[r2SCAN+rVV10] Cu3ReCl2F6 [C2/m]: ⟨q_Bader⟩(Cu) = 0.88 e, ⟨q_Bader⟩(Re) = 2.59 e, ⟨q_Bader⟩(Cl) = -0.55 e, ⟨q_Bader⟩(F) = -0.69 e
[r2SCAN+rVV10] CsNa3I4 [Cmmm]: ⟨q_Bader⟩(Cs) = 0.78 e, ⟨q_Bader⟩(Na) = 0.88 e, ⟨q_Bader⟩(I) = -0.85 e